First-principles data

NaInSi2O6 (C2/c, #15), (001) facet, 10.3 Å thick film; HSE06; CBM depth below vacuum 3.82 eV
LaNiCuGa (R3m, #160), (11-20) facet, 4.2 Å thick film; MS-B86bl; density of states within about 0.2 eV of the Fermi energy 0.996 states/eV per atom
Fe5Co2Ni (Pm, #6), neutral Ni vacancy defect, 32-atom supercell, elemental reference states; PET-OMat-S (machine-learned potential); formation energy 1.84 eV
In2Ga2Se3Te, neutral Se vacancy (site 2 of 3) in a sheet, 32-atom cell, from the pure elements; r2SCAN+D4+SOC (remark: doubtful: it includes the strain energy of another functional's geometry); formation energy 2.42 eV
CsCaAt3 (Cmcm, #63); r2SCAN; heat of formation -1.87 eV atom⁻¹
CsHgAlF6 (P312, #149); revM06; calculated widest DOS gap near the Fermi level EF 7.543 eV; calculated energy separation between the highest filled and lowest empty states 7.543 eV
Ba2ZnAsSb (P2_1/m, #11), neutral As vacancy defect, calculated in a cell of 30 atoms; HSE06; calculated widest DOS gap near the Fermi level EF 1.000 eV; calculated energy separation between the highest filled and lowest empty states 0.000 eV
In2GaAlO6 (P1, #1), neutral In vacancy defect (4-fold site), calculated in a cell of 30 atoms; r2SCAN; total magnetic moment per cell 3.001 Bohr magnetons; maximum local spin moment 0.694 Bohr magnetons
HfTiV2Se8, neutral Hf-on-V antisite in a sheet, 36-atom cell; r2SCAN (remark: doubtful); spin polarization near EF 63.01 %; total magnetic moment per cell 6.414 Bohr magnetons; maximum local spin moment 1.441 Bohr magnetons
Pt4GaSn (P4/mmm, #123), Cd-on-Ga substitution, 1 out of 4; PET-MAD-S 1.6 (machine-learned potential); ΔE_sub 2.06 eV
boron monoselenide (P-3m1, #164), 2D form, 1 ML; r2SCAN+D4; VBM depth below vacuum 5.89 eV
Au2CuAgS8 (P2, #3); LC-ωPBE (remark: doubtful: it includes the strain energy of another functional's geometry); ΔE_mix vs. P2/c AuAgS4 and P2/c AuCuS4 15.34 meV atom⁻¹
InAlSe2 (Cc, #9), (010) facet, 4.3 Å thick film; BEEF-vdW (remark: doubtful: it includes the strain energy of another functional's geometry); surface energy γ 0.31 J m⁻²
Rb2NaIrBr6 (P-3m1); PBEsol; heat of formation -1.27 eV atom⁻¹
Y2Co3ZnGe4 (C222, #21), Lu-on-Y substitution, 1 out of 6; BEEF-vdW; density of states within about 0.4 eV of the Fermi energy 0.706 states/eV per atom; spin polarization near EF -15.59 %; maximum local spin moment 0.845 Bohr magnetons
Au2Al (Fm-3m), (110) surface, 17.0 Å film; rev-vdW-DF2 (remark: doubtful: it includes the strain energy of another functional's geometry); surface energy γ 1.06 J m⁻²
Y3Cu (P4/mmm, #123); r2SCAN+SOC; density of states within about 0.4 eV of the Fermi energy 1.258 states/eV per atom
Sc3MnAl3Si2 (P-62m), (10-10) surface, 22.8 Å film; HSE06 (remark: not the ground state); total magnetic moment per atom 0.31 μ_B/atom
Fe2GeSi (P4/mmm, #123), (110) facet, 5.9 Å thick film; PET-OMat-S (machine-learned potential); surface energy γ 1.19 J m⁻²
Mg4ZnCdO6 (C2, #5); PBEsol; mean high-frequency relative permittivity 4.001; n_avg (long-wavelength limit, mean over directions) 2.000
InAl4P3Sb2 (R3m), (11-20) surface, 6.2 Å film; r2SCAN; VBM depth below vacuum 5.36 eV
Pt5Al (P-62m); r2SCAN+SOC (remark: doubtful: it includes the strain energy of another functional's geometry); heat of formation -0.38 eV atom⁻¹
Zr2Pd2AlSb (I-42d, #122), (110) facet, 6.6 Å thick film; PBEsol; surface energy γ 1.84 J m⁻²
Y3CoAl3Sn2 (P31m, #157), neutral Al vacancy defect, calculated in a cell of 27 atoms; PBEsol; density of states within about 0.4 eV of the Fermi energy 0.433 states/eV per atom
Sc2SbAsSTe5, 2D form; PET-MAD-S 1.6 (machine-learned potential); E_mix (reference: Sc2Sb2STe5 and Sc2As2STe5 sheets of the same type) 5.502 meV atom⁻¹
CaAg2 (Imma, #74), neutral Ca vacancy defect, Ag-rich case, periodic cell with 24 atoms; SevenNet-l3i5 (machine-learned potential); formation energy 1.06 eV
MgRhSi2 (Cmcm, #63), neutral interstitial N atom, calculated in a cell of 32 atoms; HSE06; density of states within about 0.4 eV of the Fermi energy 0.207 states/eV per atom
SnGeAs4Te8 (C2/m); PET-OMat-S (machine-learned potential) (remark: doubtful: it includes the strain energy of another functional's geometry); heat of formation -0.05 eV atom⁻¹
Sc2Cu2Sn (P4/mbm), (101) surface, 6.2 Å film; PBEsol; density of states within about 0.2 eV of the Fermi energy 0.729 states/eV per atom
Y4InSnC2 (P-6m2, #187); PBEsol; density of states within about 0.4 eV of the Fermi energy 0.580 states/eV per atom
BeTlBr3 (C2/m, #12); HSE06; calculated bandgap energy 4.61 eV
KMg2Cd2As3 (R-3m), (11-20) surface, 4.4 Å film; HSE06; surface energy γ 0.44 J m⁻²